Q: What does r²SCAN give for ScPuS3 (Pnma)?
A: The Sc 3d orbital occupancy per atom is 1.6, the Pu 6d orbital occupancy per atom is 2.0, the Pu 5f orbital occupancy per atom is 5.3, the occupied Pu 5f band center relative to the valence band maximum is -0.96 eV, the S 3p orbital occupancy per atom is 4.7 and the occupied S 3p band center relative to the valence band maximum is -3.04 eV.

Q: What does r²SCAN+rVV10 give for Cu3La4Sb8 (P-4m2)?
A: The Sb 5s orbital occupancy per atom is 1.6, the DOS-weighted average of E − E_F over occupied Sb 5s states is -9.21 eV, the Sb 5p orbital occupancy per atom is 3.5 and the DOS-weighted average of E − E_F over occupied Sb 5p states is -2.57 eV.

Q: What does r²SCAN give for Ga2Pt9Sc (P4/mmm)?
A: The Sc 3d orbital occupancy per atom is 1.9, the DOS-weighted average of E − E_F over occupied Sc 3d states is -3.15 eV, the Pt 5d orbital occupancy per atom is 8.9, the DOS-weighted average of E − E_F over occupied Pt 5d states is -3.46 eV, the Ga 4s orbital occupancy per atom is 1.3 and the DOS-weighted average of E − E_F over occupied Ga 4s states is -6.80 eV.

Task: estimate the r²SCAN result for Ba2Pd6GaP (R-3m).
Answer: Ga 4p orbital occupancy per atom 2.3, DOS-weighted average of E − E_F over occupied Ga 4p states -2.48 eV, P 3p orbital occupancy per atom 3.8 and DOS-weighted average of E − E_F over occupied P 3p states -3.96 eV